1. amorphous InGaZnO4 with a low mass density of 5.24 g cm⁻³, Zn atom (bonded to 4 O; 3.83 Å from the defect) at an O vacancy holding one H (charge -1; as H on metal; the missing O was bonded to 1 Ga and 2 Zn; nearest metals Zn at 1.6 Å, Ga at 1.7 Å, Zn at 2.1 Å, Zn at 2.8 Å and Zn at 3.7 Å): r2SCAN (remark: such values missed their lab check; a learned potential made the glass; it may ionize in a larger cell; metals trap two of the electrons, and in HSE06 such forms are almost never as stable as charge +1) quadrupole coupling C_Q of ⁶⁷Zn 21.5 MHz, field-gradient asymmetry η 0.28
2. bare NiSi (010) substrate (Pnma axes, b < a, c), surface Ni atom (bonded to H and 4 Si, and to Si of the adsorbate; 0.2 Å above the adsorbate-free surface's top heavy atom) beside reacted trisilylamine (split into H7NSi3 (on Ni and Si), H (on Si) and H (on Ni)), at a coverage of 0.89/nm²: RPBE ΔSCF on r²SCAN+rVV10 geometries (remark: its lab check passed, but had no case like this; the thin slab distorts; the surface is metastable, as it has a lower form; its calibration, in a metal, may not carry over; other products may be lower) core-level Ni 2p3/2 binding energy (from the Fermi level, calibrated to one measured line) 853.76 eV
3. amorphous SiO2 with 4.1 OH/nm², HfCl4 adsorbed on a full inhibitor layer of 1,3-diisopropylimidazol-2-ylidene (bound by IiPr + H* → C9H17N2*; 0.7 per nm²), 1.45 nm² of surface per supercell: rev-vdW-DF2//r²SCAN+rVV10 (remark: not checked against measurements; includes a rearrangement of the surface; one patch of a glass that a learned potential made; the slab has a lower form) molecular adsorption energy (negative if bound) -2.12 eV
4. asymmetrical tilt grain boundary Σ3 (55-4)/(-1-18), rotation axis [1-10], in fcc Al: r2SCAN shortest Al-Al distance 2.70 Å
5. gaseous Zn2(C8H18NO)2(Et)2 in the saturated vapor over solid Zn2(C8H18NO)2(Et)2 (C8H18NO has SMILES CC(CN(C)C)C(C)(C)[O-]), molecular solid, P21/c, 2 f.u. per primitive cell: PBE0-D4//rev-vdW-DF2 (remark: the same calculation in rev-vdW-DF2 missed its lab check on differences between like compounds; melting and decomposition are ignored; this method overstates metal-organics' vapor pressures, on average over tenfold) mole fraction (at the temperature where the vapor pressure is 1 Torr) 1
6. disordered RuO2 layer on Ru(0001), with 3.8 OH per nm² (a model of ruthenium's native oxide), reaction O-H* + Ru(tmm)(CO)3 → O-Ru(CO)3(tmm·H)* (Ru(tmm)(CO)3 = tricarbonyl(trimethylenemethane)ruthenium), 1.57 nm² cell: optB88-vdW//r²SCAN+rVV10 (remark: r2SCAN+rVV10 missed its lab check on barriers; a lower path may exist; its electronic state is in doubt; one patch of a glass that a learned potential made) transition-state energy (relative to the separated reactants) -0.19 eV
7. gas-phase reaction e + WOS → WO + S⁺ + 2e: ωB97M-V//ωB97X-D3(BJ) (remark: not checked against measurements; a ground state's spin is unsure; spin-contaminated) thermochemical threshold energy at 0 K 15.01 eV
8. Br/Si(100), coverage 3.4 Br nm⁻², adsorbed on the clean p(2×2) buckled-dimer reconstruction, removal of one surface atom as SiBr(g), periodic surface cell, 1.18 nm² in area: HSE06//r²SCAN+rVV10 (remark: not checked against measurements; an upper bound) removal energy (at the easiest site found, with any ligands taken from the surface) 5.94 eV
9. a 2-atom Co cluster on θ-TaN(0001), with a full layer of NH in the places of the next N, unreacted with the surface: RPBE (remark: the same calculation in r2SCAN+rVV10 missed its lab check; rests on an intact structure that is metastable against reacting with the surface; an idealized termination) energy of the heaped or upright form less the flat-lying form -0.93 eV
10. sinoite (disilicon dinitride oxide), H_i–O_N, charge +1, spin 1/2, about C1 symmetry, nucleus: N with 3 Si at 1.72 to 1.73 Å, 2.52 Å from the atom with the most spin: PBEsol on HSE06 geometries (remark: this charge is never the stable one) isotropic ¹⁴N hyperfine coupling a 6.09 MHz, axial ¹⁴N hyperfine coupling b (A∥ = a + 2b) 2.22 MHz, quadrupole coupling eQVzz/h of ¹⁴N -2.01 MHz, net spin on the atom (in its Voronoi cell) 0.038 electrons
11. free-standing rs-AlN(110) (bulk space group Fm-3m, thickness of 9 cation layers), without adsorbed species: one-shot HSE06 on r²SCAN+rVV10 orbitals and geometries (remark: not checked against measurements) surface energy (mean of both faces) 3.53 J/m2, energy relative to the bulk wurtzite (P63mc) phase 877.0 meV per cation, energy of the crystal that it was cut from relative to the bulk wurtzite (P63mc) phase 314.4 meV per cation
12. aqueous cleavage of the Si-Sb bond of SiH2(OH)-SbH2 (a cluster model of antimony-doped silicon) by HF, 3 additional explicit water molecules, 1 M etchant, associative mechanism: PBE0-D3(BJ)/SMD//B3LYP-D4 (remark: this method missed its lab check) Gibbs energy barrier at 25 °C (largest rise from the reactants or any minimum reached first) 55.5 kJ/mol, log10 of the Eyring rate per bond in s⁻¹ (25 °C, 1 mol/L of etchant) 3.1